First-principles data

Formula  Space group  System  Theory  Result
BeTl2GeTe4  I-42m  (001) surface, 6.5 Å film  HSEsol  electron affinity 4.27 eV
orthorhombic Lu2S2Te  Immm  (010) slab, film thickness 7.8 Å  HISS  electron affinity 3.06 eV
hexagonal scandium gallium antimonide Sc10Ga3Sb3  P-62m  neutral Sc on the Sb site, 32-site supercell  rMS-RPBEl  density of states within about 0.4 eV of the Fermi level 0.848 states/eV per atom
rhombohedral barium platinum oxide Ba4PtO6  R-3c  substitutional Fe impurity at the Pt site, site fraction 1/4  r2SCAN  substitution energy -1.10 eV
trigonal hafnium tantalum gallium carbide HfTaGaC  P-3m1  -  HSE06  density of states within about 0.4 eV of the Fermi level 0.252 states/eV per atom
monoclinic barium tin telluride BaSn2Te3  C2/c  -  HSE06  volume 37.2 Å³ per atom
orthorhombic Ag2MgS4Si  Fmm2  -  r2SCAN  mean electron mass 0.25 electron masses
Ga3PAsSb  Pm  Sn substituting for Ga (site 6 of 6), 1 in 12  HSE06  computed widest gap near the Fermi level 0.462 eV; computed gap between filled and empty levels 0.000 eV